Computed values

Formula	Space group	Theory	Calculated least direct gap [eV]	Calculated band gap with spin-orbit coupling [eV]
Rb2Zn3O4 (rubidium zinc oxide)	C2/c, monoclinic	DFT-HSE06	3.14	3.14